Computed values

marcasite FeTe$_{2}$ (Pnnm) by DFT-PBEsol → formation energy -0.26 eV/atom; vs expt.: formation enthalpy = -17.3 kcal/mol, or -0.25 eV/atom (ε, 298 K)
Cd$_{3}$F$_{2}$Br$_{4}$ (I4/mmm) by PBE+D3 → formation energy -1.26 eV/atom
tungsten molybdenum silicide W$_{2}$MoSi$_{6}$ (Immm) by PET-OMAD-S (machine-learned potential) → formation energy -0.50 eV/atom
L12 AlZr$_{3}$ by PET-MAD-S 1.6 (machine-learned potential) → formation energy -0.33 eV/atom
Ta-Al compound TaAl (R$\bar{3}$m) by DFT-PBE → formation energy -0.07 eV/atom; vs expt.: TaAl (phase not stated): formation enthalpy = -19.2 kcal/mol, or -0.416 eV/atom (298 K)
GaIn$_{2}$AlAsP$_{3}$ (Cm) by DFT-PBEsol → formation energy -0.31 eV/atom
Li3LaCSe (P3m1) by DFT-PBE → formation energy -0.58 eV/atom
barium zinc fluoride BaZnF$_{4}$ (Cmc2$_{1}$) by PET-MAD-S 1.6 (machine-learned potential) → formation energy -3.45 eV/atom